Simulation summary

With r2SCAN+U, we obtain for BiFeF6 (R-3) a calculated smallest direct band-gap energy Eg,dir of 3.15 eV.

Calculations on NH3Br (Cm) with HSE06 yield a calculated smallest direct band-gap energy Eg,dir of 4.81 eV.

With PBE, we obtain for LiZnPS4 (I-4) a bulk modulus B of 30 GPa.

Calculations on ZrGa (I4_1/amd) with r2SCAN yield a shear modulus of 83 GPa and a Young's modulus E of 203 GPa.

Calculations on MgAu2Ga (P6_3/mmc) with r2SCAN yield a crystallographic density Dx of 11.20 g cm⁻³, a signed distance to the hull of all other phases (positive above) of -23 meV per atom, a cohesive energy (E_coh) of 3.29 eV per atom and a Fermi-level density of states of 0.21 per eV per atom.

With r2SCAN, we obtain for Fe3Rh (P4/mmm) a maximum on-site magnetic moment of 3.13 μB, a magnetisation μ0M of 2.22 T and a magnitude of the spin polarisation of the Fermi-level density of states of 35 %. Measurements on Fe0.75Rh0.25 (alloy) find a saturation moment per atom of 2.39 μB (0 K).

With r2SCAN, we obtain for MnZnAl (I4mm) a crystallographic density Dx of 5.74 g cm⁻³, a cohesive energy (E_coh) of 2.91 eV per atom and a Fermi-level density of states of 0.352 per eV per atom.

With HSE06, we obtain for Cs2HgSnTe4 (I-42m) a calculated VBM–CBM gap of 1.44 eV.

Calculations on MgTa2Si2 (P4/mbm) with r2SCAN yield an atomic volume of 15.8 Å³/atom.

With r2SCAN, we obtain for LaIrBeH (P4/nmm) a formation energy per atom of -0.57 eV per atom.

Calculations on Ni4Al3Sn (P4/mmm) with r2SCAN yield a magnetic moment of 0.00 μB/atom.

With r2SCAN, we obtain for SrCaNi8Sn4 (I422) a formation energy per atom of -0.30 eV per atom.

With HSE06, we obtain for KCl2 (R-3m) a calculated smallest direct band-gap energy Eg,dir of 4.05 eV.

With PBE, we obtain for LTO La2NiO4 a magnetic moment of 0.00 μB/atom.

With r2SCAN+U, we obtain for NaCrTiO4 (Pnma) a crystallographic density Dx of 4.33 g cm⁻³ and a signed distance to the hull of all other phases (positive above) of -4 meV per atom.

With r2SCAN+U, we obtain for Li4Mn5O12 (C2) a formation energy per atom of -1.99 eV per atom.

Calculations on rhombohedral LaCoO3 with r2SCANh yield a calculated VBM–CBM gap of 1.86 eV. Experimentally, it has a band gap of 0.5 eV (perovskite, low-spin state, t2g to eg gap).

Calculations on LiBaPt3Ga (Amm2) with r2SCAN yield a formation energy per atom of -0.73 eV per atom.

With DD-r2SCANH with spin-orbit coupling, we obtain for PaO2Cl (Cmcm) a calculated VBM–CBM gap of 4.77 eV.

Calculations on Cs3GeTe3 (C2/m) with PBE yield a crystallographic density Dx of 4.16 g cm⁻³, a signed distance to the hull of all other phases (positive above) of -52 meV per atom and a cohesive energy (E_coh) of 2.72 eV per atom.

Calculations on ScCo4Si2 (P4_2/mnm) with r2SCAN yield a maximum on-site magnetic moment of 1.52 μB, a magnetisation μ0M of 0.74 T and a magnitude of the spin polarisation of the Fermi-level density of states of 29 %.

With HSE06, we obtain for ZnIn2S4 (Cmc2_1) a calculated VBM–CBM gap of 2.60 eV. As measured, ZnIn2S4 (phase not stated) has a band gap of 2.6 eV (single crystal, photoelectric measurements).

With r2SCAN+rVV10, we obtain for Li4Ti4NbVF30 (I4_1/a) an atomic volume of 12.6 Å³/atom.

Calculations on CaNiMn2O5 (P2_1/m) with r2SCAN yield an atomic volume of 10.5 Å³/atom.

Calculations on Ti6HgTlN2 (Fm-3m) with r2SCAN yield a maximum on-site magnetic moment of 0.32 μB, a magnetisation μ0M of 0.00 T, a magnitude of the spin polarisation of the Fermi-level density of states of 0.0 % and a magnetic energy difference ΔE = E_other − EFM (lowest-energy other order) of -4 meV per magnetic atom.

Calculations on NaBaGaH6 (F-43m) with r2SCAN yield a crystallographic density Dx of 3.47 g cm⁻³, a signed distance to the hull of all other phases (positive above) of 55 meV per atom and a cohesive energy (E_coh) of 2.49 eV per atom.

Calculations on Mn3CAs (P-4m2) with r2SCAN yield a maximum on-site magnetic moment of 3.31 μB, a magnetisation μ0M of 0.00 T, a magnitude of the spin polarisation of the Fermi-level density of states of 0.0 % and a magnetic energy difference ΔE = E_other − EFM (lowest-energy other order) of -177 meV per magnetic atom.

Calculations on NaBeBO3 (P-1) with HSE06 yield a calculated smallest direct band-gap energy Eg,dir of 6.72 eV.

Calculations on 27R-SiC with r2SCAN yield a bulk modulus B of 228 GPa. Measurements on SiC (β (cubic), F-43m) find a bulk modulus of 224 GPa.

With r2SCAN, we obtain for CdTa2O6 (P-31m) a formation energy per atom of -2.72 eV per atom.

With PBE, we obtain for PbS (P2_1/m) a formation energy per atom of -0.42 eV per atom. Measurements on PbS (Fm-3m) find a formation enthalpy of -100.4 kJ/mol (298 K).

With r2SCAN, we obtain for Mn2Fe2CoAl2 (I4/mmm) a maximum on-site magnetic moment of 3.68 μB, a magnetisation μ0M of 0.00 T, a magnitude of the spin polarisation of the Fermi-level density of states of 0.0 % and a magnetic energy difference ΔE = E_other − EFM (lowest-energy other order) of -96 meV per magnetic atom.